DFT results

Formula, Space group, Case, Method, Ionization potential (semilocal DFT) [eV], E_vac − E_CBM (semilocal DFT) [eV]
V2O5·3H2O, C2, (001) surface, r2SCAN+rVV10, 8.94, 6.87